First-principles data

Within r2SCAN+U, Ca3NiMnO6 (R-3c) is found to have a mean Bader basin volume (Ca) of 11.3 Å³, a mean Bader basin volume (Ni) of 10.2 Å³, a mean Bader basin volume (Mn) of 6.4 Å³ and a mean Bader basin volume (O) of 12.6 Å³. Y4SbTe3 (Pm-3m) was studied in r2SCAN+rVV10, where its mean Bader charge (Y) equals 1.66 e, its mean Bader charge (Sb) equals -1.89 e and its mean Bader charge (Te) equals -1.59 e. Within r2SCAN+rVV10, K$_4$La$_3$YS$_8$ (R$\bar{3}$m) is found to have a field gradient Vzz (La) of 6.29 ×10²¹ V/m², a field gradient's asymmetry (La) of 0.24, a quadrupole coupling size (La) of 31.3 MHz, a highest NQR line (La) of 6.68 MHz, a field gradient Vzz (Y) of 1.85 ×10²¹ V/m² and a field gradient's asymmetry (Y) of 0.00. Within r2SCAN shifted to the HSE06 gap, SrZr(AsO$_4$)$_2$ (C2/m) is found to have an onset of direct absorption at 1 per μm of 6.23 eV, a theoretical onset above band gap of 0.83 eV, an onset of direct absorption at 10 per μm of 6.74 eV, a direct absorption at 589 nm of 0.00 per μm and an efficiency of an ideal solar cell 0.5 μm thick by direct absorption of 0.0 %. Within r2SCAN meta-GGA, Ta2VMo (Fm-3m) is found to have a colour CIELAB (L*) of 75, a colour CIELAB (a*) of 1, a colour CIELAB (b*) of -1 and a colour CIELAB (C*) of 1. HfTi5Zn4 (P4/mmm) was studied in r2SCAN meta-GGA, where its field gradient Vzz (Hf) equals -4.57 ×10²¹ V/m², its field gradient's asymmetry (Hf) equals 0.00, its quadrupole coupling size (Hf) equals 373 MHz and its highest NQR line (Hf) equals 79.8 MHz. Within r2SCAN meta-GGA, Sr$_3$Rh$_2$Zn$_4$ (C2/m) is found to have a nearest neighbours (Rh–Zn) of 2.45 Å, a nearest neighbours (Sr–Zn) of 3.22 Å and a nearest neighbours (Sr–Rh) of 3.24 Å. Within r2SCAN meta-GGA, Hf2PtP (P21/m) is found to have a colour CIELAB (L*) of 72, a colour CIELAB (a*) of 0.00, a colour CIELAB (b*) of 2 and a colour CIELAB (C*) of 2. Within r2SCAN meta-GGA, Lu2Cr2C3 (C2/m) is found to have a states at the Fermi level of 0.35 per eV per atom. Hf$_5$Mn$_4$Ir (P4/mmm) was studied in r2SCAN meta-GGA, where its states at Fermi level with spin-orbit coupling equals 0.73 per eV per atom and its cohesive energy with spin-orbit coupling equals 5.19 eV/atom. Within r2SCAN meta-GGA, Rh$_2$In$_3$ (Immm) is found to have an absorption of a small sphere in water (400 to 700 nm) of 19 μm²/μm³ and an absorption of a small sphere in water (700 to 1350 nm) of 7.4 μm²/μm³. Within r2SCAN meta-GGA, Sc$_2$RhIr (Fm$\bar{3}$m) is found to have a mean Bader basin volume (Sc) of 9.7 Å³, a mean Bader basin volume (Rh) of 21.4 Å³ and a mean Bader basin volume (Ir) of 25.3 Å³. Within r2SCAN meta-GGA, Rh4Ga3Sn (I4/mmm) is found to have a plasma frequency of 5.80 eV, a rms Fermi velocity of 7.74 ×10⁵ m/s, a resistivity times mean free path of 12.3 ×10⁻¹⁶ Ω m², a lowest plasma frequency of 5.04 eV, a highest plasma frequency of 7.09 eV and a resistivity times mean free path along best axis of 8.29 ×10⁻¹⁶ Ω m². Within r2SCAN+rVV10, GdYI$_6$ (C2) is found to have a mean Bader charge (Gd) of 1.88 e, a mean Bader charge (Y) of 1.97 e and a mean Bader charge (I) of -0.64 e. KMnP (P4/nmm) was studied in r2SCAN+rVV10 shifted to the HSE06 gap, where its refractive index at long wavelengths equals 2.65, its electronic permittivity equals 7.02, its refractive index at 589 nm equals 3.16, its birefringence at long wavelengths equals 0.260, its birefringence at 589 nm equals 0.558 and its onset of direct absorption at 1 per μm equals 2.16 eV. Within r2SCAN+U, K$_2$Ca$_2$NpO$_6$ (C2/m) is found to have a formation energy of -2.87 eV/atom. Within HSE06 hybrid DFT, C$_{14}$H$_{34}$N$_4$O$_4$ (P$\bar{1}$) is found to have a theoretical least direct gap of 7.16 eV and a theoretical band gap with spin-orbit coupling of 7.12 eV. Within r2SCAN meta-GGA, CaLaCuSi$_3$ (Fmmm) is found to have a states at the Fermi level per eV per atom of its element (Ca 3d) of 0.49, a states at the Fermi level per eV per atom of its element (La 5d) of 0.89, a states at the Fermi level per eV per atom of its element (La 4f) of 0.073, a states at the Fermi level per eV per atom of its element (Cu 3d) of 0.070 and a states at the Fermi level per eV per atom of its element (Si 3p) of 0.17. Within r2SCAN+rVV10, Y$_6$Bi$_3$As$_2$Te (C2/m) is found to have a width of hyperbolic range of 0.00 eV and a mean interband ε2 from 800 to 2500 nm of 4.2. HfGe(BO3)2 (R-3) was studied in r2SCAN meta-GGA, where its mean electron effective mass equals 1.10 m_e. NaPb2SbBr8 (P2/m) was studied in r2SCAN with spin–orbit coupling, where its r2SCAN gap with the coupling equals 1.85 eV. Within r2SCAN meta-GGA, Ti3Ni2Rh (P4/mmm) is found to have a unscreened plasma energy of free electrons of 3.99 eV, a least unscreened plasma energy over polarisations of 1.82 eV, a lowest plasmon of 13.72 eV, a sunlight absorbed by an opaque piece of 43 %, a daylight through a 10 nm film of 35 % and a width of hyperbolic range of 0.00 eV. Within r2SCAN+U, Fe$_4$O$_3$F$_5$ (P$\bar{1}$) is found to have a formation energy of -2.19 eV/atom. SrPt$_3$Ag$_2$ (P6/mmm) was studied in r2SCAN meta-GGA, where its states at the Fermi level per eV per atom of its element (Sr 4d) equals 0.097, its states at the Fermi level per eV per atom of its element (Pt 5d) equals 0.37 and its states at the Fermi level per eV per atom of its element (Ag 4d) equals 0.047. Within r2SCAN meta-GGA, La$_6$PN$_4$ (Cmcm) is found to have an elastic constant (C11) of 163 GPa, an elastic constant (C12) of 53.2 GPa, an elastic constant (C13) of 52.8 GPa, an elastic constant (C22) of 142 GPa, an elastic constant (C23) of 60.3 GPa and an elastic constant (C33) of 124 GPa. Within r2SCAN+rVV10, C7H6ClNO2 (P-1) is found to have a hole mass (at 4° from a) of 5.1 m_e, a hole mass (at 5° from the normal to the ac plane) of 8.9 m_e and a hole mass (at 4° from the normal to the ab plane) of 41 m_e. Cs$_3$Y$_2$NpTe$_6$ (C2/m) was studied in r2SCAN+rVV10, where its nearest neighbours (Y–Te) equals 3.11 Å, its nearest neighbours (Np–Te) equals 3.17 Å and its nearest neighbours (Cs–Te) equals 3.75 Å. Within r2SCAN meta-GGA, InTaSe$_2$ (P$\bar{6}$m2) is found to have an electrons per atom (filled shells, In 5s) of 1.6, a band centre from the Fermi level (filled shells, In 5s) of -4.28 eV, an electrons per atom (filled shells, In 5p) of 1.3, an electrons per atom (filled shells, Ta 5d) of 4.0, a band centre from the Fermi level (filled shells, Ta 5d) of -2.89 eV and an electrons per atom (filled shells, Se 4p) of 4.4. Within r2SCAN meta-GGA, BaAl$_2$H$_8$ (R$\bar{3}$m) is found to have a quadrupole coupling size (Al) of 2.17 MHz and a highest NQR line (Al) of 0.652 MHz. Ba2Zn15Ga2 (R-3m) was studied in r2SCAN meta-GGA, where its unscreened plasma energy of free electrons equals 3.53 eV, its least unscreened plasma energy over polarisations equals 3.34 eV, its lowest plasmon equals 11.64 eV, its plasmonic quality −ε1/ε2 at 633 nm equals 0.47, its sunlight absorbed by an opaque piece equals 28 % and its daylight through a 10 nm film equals 11 %. Within r2SCAN meta-GGA, LaPdTl (P$\bar{6}$2m) is found to have a formation energy of -0.75 eV/atom. Within r2SCAN+rVV10, C$_{18}$H$_{17}$N$_3$O (P2$_1$) is found to have an electrons per atom (filled shells, N 2p) of 3.5 and a band centre from the valence band top (filled shells, N 2p) of -5.18 eV.